DFT results

## Sc8As3PSe4 [No. 166]
r²SCAN results
450 nm reflectance: 33 %
550 nm reflectance: 28 %
633 nm reflectance: 25 %
650 nm reflectance: 25 %

## TaNi2Te2 [Pnma]
r2SCAN+rVV10 results
450 nm reflectance: 44 %
550 nm reflectance: 46 %
633 nm reflectance: 49 %
650 nm reflectance: 49 %

## La2Cu4AuSn3 intermetallic [No. 115]
r²SCAN results
450 nm reflectance: 46 %
550 nm reflectance: 50 %
633 nm reflectance: 52 %
650 nm reflectance: 53 %

## Pt2Zn [P2/m]
r²SCAN results
450 nm reflectance: 58 %
550 nm reflectance: 62 %
633 nm reflectance: 64 %
650 nm reflectance: 64 %

## Hf4Al2CN [No. 164]
r²SCAN results
450 nm reflectance: 47 %
550 nm reflectance: 45 %
633 nm reflectance: 45 %
650 nm reflectance: 45 %

## Ca2LaZn9 intermetallic [No. 166]
r²SCAN results
450 nm reflectance: 63 %
550 nm reflectance: 73 %
633 nm reflectance: 74 %
650 nm reflectance: 74 %

## Y3Mg3CuGa2 intermetallic [No. 189]
r²SCAN results
450 nm reflectance: 56 %
550 nm reflectance: 63 %
633 nm reflectance: 58 %
650 nm reflectance: 59 %

## La2RhPt9 intermetallic [No. 65]
r²SCAN results
450 nm reflectance: 59 %
550 nm reflectance: 63 %
633 nm reflectance: 63 %
650 nm reflectance: 63 %

## MgTiPdPt [F-43m]
r²SCAN results
450 nm reflectance: 47 %
550 nm reflectance: 40 %
633 nm reflectance: 50 %
650 nm reflectance: 50 %

## barium silver germanide (BaAg4Ge) [No. 63]
r²SCAN results
450 nm reflectance: 53 %
550 nm reflectance: 57 %
633 nm reflectance: 60 %
650 nm reflectance: 60 %

## CuAuZnAl intermetallic [No. 216]
r²SCAN results
450 nm reflectance: 65 %
550 nm reflectance: 65 %
633 nm reflectance: 64 %
650 nm reflectance: 63 %

## Hf2RhAu intermetallic [No. 12]
r²SCAN results
450 nm reflectance: 43 %
550 nm reflectance: 52 %
633 nm reflectance: 56 %
650 nm reflectance: 57 %

## hafnium titanium nitride (Hf2TiN2) [No. 12]
r²SCAN results
450 nm reflectance: 49 %
550 nm reflectance: 50 %
633 nm reflectance: 52 %
650 nm reflectance: 53 %

## Pd6GaAl intermetallic [No. 123]
r²SCAN results
450 nm reflectance: 62 %
550 nm reflectance: 65 %
633 nm reflectance: 62 %
650 nm reflectance: 62 %

## Ca3Au4Al4 [Immm]
r²SCAN results
450 nm reflectance: 46 %
550 nm reflectance: 52 %
633 nm reflectance: 58 %
650 nm reflectance: 59 %

## Ag2Au2Zn5 intermetallic [No. 12]
r²SCAN results
450 nm reflectance: 70 %
550 nm reflectance: 73 %
633 nm reflectance: 77 %
650 nm reflectance: 79 %

## nickel aluminum silicide (Ni6AlSi) [No. 123]
r²SCAN results
450 nm reflectance: 56 %
550 nm reflectance: 61 %
633 nm reflectance: 64 %
650 nm reflectance: 65 %

## Pt9InSn2 intermetallic [No. 123]
r²SCAN results
450 nm reflectance: 59 %
550 nm reflectance: 66 %
633 nm reflectance: 64 %
650 nm reflectance: 64 %

## ZrNbGeC [No. 164]
r²SCAN results
450 nm reflectance: 51 %
550 nm reflectance: 50 %
633 nm reflectance: 49 %
650 nm reflectance: 48 %

## La2AuGe3 [C2/m]
r²SCAN results
450 nm reflectance: 47 %
550 nm reflectance: 46 %
633 nm reflectance: 48 %
650 nm reflectance: 49 %

## Y5As4S [No. 87]
r²SCAN results
450 nm reflectance: 34 %
550 nm reflectance: 33 %
633 nm reflectance: 31 %
650 nm reflectance: 31 %

## Ca4AgGa3 [Pmm2]
r²SCAN results
450 nm reflectance: 55 %
550 nm reflectance: 58 %
633 nm reflectance: 64 %
650 nm reflectance: 64 %

## Sc2HfZrP4 [P2/m]
r²SCAN results
450 nm reflectance: 41 %
550 nm reflectance: 35 %
633 nm reflectance: 32 %
650 nm reflectance: 32 %

## V3C2As [P63/mmc]
r²SCAN results
450 nm reflectance: 45 %
550 nm reflectance: 48 %
633 nm reflectance: 62 %
650 nm reflectance: 64 %

## Sc3Zn4Ge2 [P-62m]
r²SCAN results
450 nm reflectance: 54 %
550 nm reflectance: 54 %
633 nm reflectance: 52 %
650 nm reflectance: 52 %

## Ca4RhAu2 intermetallic [No. 166]
r²SCAN results
450 nm reflectance: 67 %
550 nm reflectance: 66 %
633 nm reflectance: 62 %
650 nm reflectance: 61 %

## Rh2AuIn [P4/mmm]
r²SCAN results
450 nm reflectance: 52 %
550 nm reflectance: 56 %
633 nm reflectance: 59 %
650 nm reflectance: 59 %

## Ta5GaAlSn [Fmmm]
r²SCAN results
450 nm reflectance: 50 %
550 nm reflectance: 51 %
633 nm reflectance: 52 %
650 nm reflectance: 52 %

## silver tin antimonide (AgSn2Sb) [No. 166]
r2SCAN+rVV10 results
450 nm reflectance: 82 %
550 nm reflectance: 81 %
633 nm reflectance: 79 %
650 nm reflectance: 79 %

## Cu5ZnAl2 intermetallic [No. 141]
r²SCAN results
450 nm reflectance: 53 %
550 nm reflectance: 38 %
633 nm reflectance: 70 %
650 nm reflectance: 82 %

## barium rhodium tin germanide (BaRhSn2Ge) [No. 107]
r²SCAN results
450 nm reflectance: 51 %
550 nm reflectance: 48 %
633 nm reflectance: 51 %
650 nm reflectance: 52 %

## Zr5CuIn4 intermetallic [No. 123]
r²SCAN results
450 nm reflectance: 45 %
550 nm reflectance: 47 %
633 nm reflectance: 47 %
650 nm reflectance: 48 %